Within r²SCAN+D4, monoclinic ZrTiSe4 [P2/m] is found to have a calculated energy band gap of 0.1 eV. Within r²SCAN, hexagonal ThRu3Si2 [P6/mmm] is found to have a hyperbolic bandwidth of 0.00 eV, a CIE 1976 a,b chroma of 7, a CIE L* of 77, a redness (a*) of 3, a yellowness (b*) of 6 and a lowest of the three principal plasma energies of 2.59 eV. Within r²SCAN, Li7RuRh [P3m1] is found to have a largest atomic magnetic moment of 1.28 Bohr magnetons, a saturation magnetization of 0.00 T, an absolute spin polarisation at the Fermi level of 0.0 % and a magnetic energy difference ΔE = E_other − E_FM (lowest-energy other order) of -18.5 meV per magnetic atom. Within r²SCAN, monoclinic WOBr3 [C2/m] is found to have an E_f of -1.1 eV per atom. Experiment gives WOBr3 (phase not stated) a formation enthalpy of -527 kJ/mol (single crystal). monoclinic SnI2 [C2/m] was studied in r²SCAN+rVV10, where its effective mass of electrons equals 0.42 mₑ. Within r²SCAN, LuYO2Te [P-3m1] is found to have a net spin moment of 0.0 μ_B/atom. Within PBE, for the best-conducting or the mean polarisation, ScZr2Ru2Cu [P-3m1] (wavelength: 633, thickness: 10) is found to have an energy of the first plasmon for the polarisation of highest conductivity or averaged over polarisations of 12.47 eV. monoclinic CaCo2O4 [P2/m] was studied in r²SCAN, where its calculated E_g^dir equals 1.65 eV. Within r²SCAN, MgIn2Se4 [I-4] (remark: without LO-TO splitting) is found to have a highest optical phonon frequency at Γ of 287 cm-1. Within GGA-PBEsol, monoclinic CuS [Cm] is found to have a logarithmic average phonon frequency ω_log of 10.9 meV and a λ⟨ω²⟩ of 118 meV². orthorhombic BaNb4O10 [Pmm2] was studied in r²SCAN, where its theoretical density equals 5.53 g/cc, its E_coh per atom equals 6.67 eV per atom and its N(E_F) equals 0.047 per eV per atom. rhombohedral BaCdBO3 [R-3m] was studied in HSE06+D3, where its calculated energy band gap equals 3.4 eV.